Simulation summary

With LDA, we obtain for ordered La₂Te₀.₅Se₁.₅S (space group Pm) (remark: doubtful: it includes the strain energy of another functional's geometry) a ΔE_mix vs. R3̄m La₂Te₂S and R3̄m La₂Se₂S of 2.110 meV per atom.